Simulation summary

- MgO (space group Fm-3m), B on Mg's site next to Ti on Mg's site, charge +2, C1 but nearly Cs symmetry: HSE06 at r2SCAN's lattice mean distance from B to 3 O neighbours (for the defect's B) 1.400 Å
- SiO2, Si knock-on, α-quartz structure, bonded to 4 O, 180-atom cell at 0 K, kicked about 3° off the line of one of its bonds, away from that neighbour, 66° from pointing at a bonded neighbour, 68° from the c axis, on a line that passes 1.4 Å from the Si atom 4.7 Å ahead, one trajectory after a recoil of 39.1 eV: RPBE on r2SCAN geometries (remark: not checked against measurements) energy stored in the relaxed damage 7.47 eV
- the gas-phase reaction Ru(EtCp)(dmpd) + HF → Ru(dmpd)F + EtCpH, dmpd: 2,4-dimethylpentadienyl: r2SCAN-D4//PBE0-D3(BJ) (remark: not checked against measurements) reaction enthalpy at 298 K 183.5 kJ/mol
- substitutional O at the B site with an adjacent H adatom in a freestanding h-BN monolayer: hybrid DFT (HSE06) (remark: the same atoms are lower as another defect; such sites, shapes and spins missed their lab check) Bader charge of the O atom (charge -1) -0.44 e, distance from the H atom to its nearest neighbour, N (charge -1) 1.05 Å, Bader charge of the H atom (charge -1) 0.52 e, net spin moment (charge -2) 0.0 μB, distance from the O atom to its nearest neighbour, N (charge -2) 1.35 Å, Bader charge of the O atom (charge -2) -0.75 e